Calculated properties

Within VASP (HSE06 single points, Freysoldt), threefold vacancy beside Sc in ZrO2 at Δμ(O) = −4.5 eV is found to have a first-electron thermal trap depth below the CBM of 1.35 eV, an optical trap depth of the first electron of 2.37 eV, a U (correlation energy) of 0.598 eV and a binding energy E_bind of 0.784 eV.